Computed values

We ran scalar-relativistic r2SCAN on the Co–As pair (neutral atoms, isolated) (lowest electronic state found, spin-unrestricted) and found that its expectation value of S² (0.6 Å apart) is 2.01, its expectation value of S² (0.7 Å apart) is 2.01, its expectation value of S² (0.8 Å apart) is 0.00, its expectation value of S² (0.9 Å apart) is 2.01, its expectation value of S² (1 Å apart) is 2.25 and its expectation value of S² (1.1 Å apart) is 2.01.
We ran r2SCAN+rVV10 on monoclinic (P21/c) Hf0.5Zr0.5O2 with Bi on 18.8% of the cation sites and compensating vacancies on 4.69% of the O sites (stress-free, one quasi-random Hf13Zr13Bi6O61 cell) and found that its mean Bader charge of Bi is 1.97 e, its mean Bader charge of Hf is 2.72 e, its mean Bader charge of Zr is 2.67 e and its mean Bader charge of O is -1.34 e.
When a C atom (in C8H21HfN2O; bonded to 2 H, N and C; one of 4 alike) of the adsorbed product of the step O-Hf(NEt2)3* + H2O → O-Hf(NEt2)2(OH)* + HNEt2 (earlier: Hf(NEt2)4 binds at O-H and loses NEt2 as HNEt2) on α-cristobalite SiO2(101) surface with 4.9 single silanol groups per nm² (coverage 0.61 per nm²) is calculated with HSE06 ΔSCF on r2SCAN+rVV10 geometries (remark: not checked against measurements; the product may have lower forms), the core-level C 1s binding-energy shift (relative to C bonded to 2 H, N and C in gaseous Hf(NEt2)4) is -0.07 eV.
When Ga,Ta-codoped polar orthorhombic Hf0.5Zr0.5O2 (Pca2₁) with 12.5% Ga and 12.5% Ta on the cation sites (stress-free, one quasi-random Hf12Zr12Ga4Ta4O64 cell) is calculated with LDA (remark: not checked against measurements; uncertain, as one strain is very soft), the Hill bulk modulus is 198 GPa and the Hill shear modulus is 99 GPa.
When the gas-phase dissociative electron attachment e⁻ + PH2(NMe2) → PH2⁻ + NMe2 is calculated with CCSD(T)//ωB97X-D3(BJ) (remark: not checked against measurements), the thermochemical threshold energy at 0 K is 1.59 eV.
When the reaction dmpd* → CH3C(CH)CHC(CH2)CH3* + H* on Ru(0001) (dmpd: 2,4-dimethylpentadienyl) is calculated with harmonic transition-state theory on rev-vdW-DF2 (remark: this method missed its lab check on barriers), the log10 of the forward rate constant in s⁻¹ (200 °C) is 10.8, the log10 of the forward rate constant in s⁻¹ (300 °C) is 11.2, the log10 of the forward rate constant in s⁻¹ (400 °C) is 11.5 and the log10 of the backward rate constant in s⁻¹ (300 °C, per site at unit coverages) is 6.9.
When a Br atom (in HBr; bonded to H; accepting an H bond from O) of reacted HBr (split into Br (with no bond to the surface) and H (on O)) on (OH + H)/Si(100)-(2×1) (one pair per dimer, all OH on one side of the row) (coverage 0.85 per nm²) is calculated with r2SCAN ΔSCF on r2SCAN+rVV10 geometries (remark: not checked against measurements; other products may be lower), the core-level Br 3d5/2 binding-energy shift (relative to Br bonded to H in gaseous HBr) is -4.56 eV, the initial-state part of the Br 3d5/2 shift (relative to Br bonded to H in gaseous HBr) is -1.97 eV and the final-state (screening) part of the Br 3d5/2 shift (relative to Br bonded to H in gaseous HBr) is -2.59 eV.
When the gas-phase dissociative ionization e⁻ + Ru(PhEt)(dmbd) → Ru(PhEt) + dmbd⁺ + 2 e⁻ (PhEt: ethylbenzene, dmbd: 2,3-dimethylbutadiene) is calculated with r2SCAN-D4//ωB97X-D3(BJ) (remark: not checked against measurements; the double hybrid and the other functionals disagree), the thermochemical threshold energy at 0 K is 11.95 eV.
We ran r2SCAN on a free-standing 0.72 nm thick (110) film of Al3Sc (space group Pm-3m) (5 atomic layers, both faces Al-terminated, with 4.2 O atoms/nm² adsorbed in an ordered layer on the top face) (remark: this method missed its lab check on elements' work functions) and found that its work function (mean of the top and bottom faces) is 4.04 eV.
We ran PBE0-D3(BJ)/SMD//B3LYP-D4 on the reaction in water of the OH⁻ anion with the silicon nitride model compound Si(NH2)2(OH)-NHSiH3 to break the Si–N bond (3 further explicit waters, etchant at 1 mol/L, an alternative to the lowest path found, associative path) (remark: this method missed its lab check; ωB97M-V's Si-N barriers are far below those from measured etch rates) and found that its Gibbs energy barrier at 25 °C (largest rise from the reactants or any minimum reached first) is 62.5 kJ/mol.
We ran PBE0-D3(BJ)/SMD//B3LYP-D4 on H3PO4-facilitated water attack on cluster-modeled SiBN (Si(OH)3-NHBH2) with Si-N bond rupture in an aqueous medium (3 further explicit waters, etchant at 1 mol/L, direct path with no adduct) (remark: this method missed its lab check; ωB97M-V's Si-N barriers are far below those from measured etch rates) and found that its Gibbs energy barrier at 25 °C (largest rise from the reactants or any minimum reached first) is 96.9 kJ/mol and its log10 of the Eyring rate per bond in s⁻¹ (25 °C, 1 mol/L of etchant) is -4.2.
When interstitial H (charge -1; 2.3 Å into the amorphous SiO2 from the interface; nearest its centre are H at 0.0 Å, Si at 1.5 Å and O at 2.4 Å) in a stack of a-HfO2/a-SiO2 stack is calculated with PBEsol on HSE06 geometries (remark: atoms' shifts narrowly missed their lab check; one small model of the interface), the initial-state Si 2p binding-energy shift caused by the defect (one atom 1.5 Å from the defect's centre) is -1.24 eV, the initial-state O 1s binding-energy shift caused by the defect (one atom 2.4 Å from the defect's centre, the lower in value of 2 sorts there) is -1.96 eV, the initial-state O 1s binding-energy shift caused by the defect (one atom 2.4 Å from the defect's centre, the higher in value of 2 sorts there) is -0.79 eV, the initial-state O 1s binding-energy shift caused by the defect (one atom 2.6 Å from the defect's centre, the 3rd highest in value of 3 sorts there) is -0.58 eV, the initial-state O 1s binding-energy shift caused by the defect (one atom 2.6 Å from the defect's centre, the 2nd highest in value of 3 sorts there) is -0.40 eV and the initial-state O 1s binding-energy shift caused by the defect (one atom 2.6 Å from the defect's centre, the highest in value of 3 sorts there) is -0.15 eV.
When the reaction Mo(PF3)6* → Mo(PF3)5* + PF3* on Si-terminated tetragonal MoSi2(112) is calculated with harmonic transition-state theory on optB88-vdW//rev-vdW-DF2 (remark: the same calculation in rev-vdW-DF2 missed its lab check on barriers), the log10 of the forward rate constant in s⁻¹ (200 °C) is 0.0, the log10 of the forward rate constant in s⁻¹ (300 °C) is 2.2, the log10 of the forward rate constant in s⁻¹ (400 °C) is 3.9, the log10 of the backward rate constant in s⁻¹ (300 °C, per site at unit coverages) is 0.6 and the log10 of the reaction probability per collision from the gas (300 °C) is -10.1.
We ran transition-state theory on rev-vdW-DF2//r2SCAN+rVV10 on HfCl4 adsorbed on a full inhibitor layer of butanethiol (bound by BuSH + OH* → C4H9S* + H2O; 5.2 per nm²), less one molecule per cell, on amorphous InGaZnO4 with 6.9×10¹⁴ OH/cm² (1.16 nm² cell, gas at 10 Pa) (remark: not checked against measurements; one patch of a glass that a learned potential made; the slab has a lower form; with estimated vibrations) and found that its log10 of the equilibrium fractional coverage by the intact molecule, ignoring reactions (250 °C) is -8.6.
When Y,Ga-codoped m-Hf0.5Zr0.5O2 (P21/c), 6.25% Y and 6.25% Ga per cation site, compensating V_O on 3.12% of O sites (stress-free, one quasi-random Hf14Zr14Y2Ga2O62 cell) is calculated with r2SCAN (remark: not checked against measurements), the mean optical permittivity is 4.56.
We ran HSE06 on r2SCAN geometries on a PKA on the Si sublattice of silicon carbide (SiC) (space group P6_3mc) (4H polytype, on one of the polytype's inequivalent sites, bonded to 4 C, 192-atom cell at 0 K, kicked about 3° off the line of one of its bonds, away from that neighbour, 69° from pointing at a bonded neighbour, 69° from the c axis, on a line that passes 1.6 Å from the C atom 3.2 Å ahead, one trajectory after a recoil of 24.8 eV) (remark: not checked against measurements) and found that its energy stored in the relaxed damage is 14.52 eV.